Calculated properties

crystal	case	theory	remark	result
4H-SiC	Ti interstitial (Ti_{i}), polytype 4H, defect charge +3, total spin 1/2, point group close to Cs	PBEsol on HSE06 geometries	a mean over unlike nuclei or directions	net spin on all the C atoms 0.29 electrons; net spin on all the Si atoms 0.18 electrons; net spin on all the Ti atoms 0.53 electrons
Si	In-C pair (In_{Si}–C_{i}), 0 charge state, S = 1/2, symmetry close to Cs	HSE06	sensitive to the k-mesh	net spin on all the C atoms 0.56 electrons; net spin on all the In atoms 0.00 electrons; net spin on all the Si atoms 0.44 electrons